With r2SCAN, we obtain for double perovskite AgCs2F6In an electrons per atom (filled shells, Cs 5p) of 5.9, a band centre from the valence band top (filled shells, Cs 5p) of -6.69 eV, an electrons per atom (filled shells, Ag 4d) of 10, a band centre from the valence band top (filled shells, Ag 4d) of -0.79 eV, an electrons per atom (filled shells, In 5s) of 0.4 and a band centre from the valence band top (filled shells, In 5s) of -6.19 eV.

Calculations on cubic ScVZn4 in #216 with r2SCAN yield an interband ε2 (0.5 eV) of 25, an interband ε2 (0.75 eV) of 11, an interband ε2 (1 eV) of 13, an interband ε2 (1.25 eV) of 19, an interband ε2 (1.5 eV) of 15 and an interband ε2 (2 eV) of 27.

Calculations on monoclinic Ga3La in #12 with r2SCAN yield a unscreened plasma energy of free electrons of 2.73 eV, a least unscreened plasma energy over polarisations of 2.09 eV, a lowest plasmon of 13.55 eV, a sunlight absorbed by an opaque piece of 41 %, a daylight through a 10 nm film of 17 % and a width of hyperbolic range of 0.00 eV.

With r²SCAN+U, we obtain for monoclinic NpO5RbTi in #15 a magnetic moment of 0.25 μB per atom.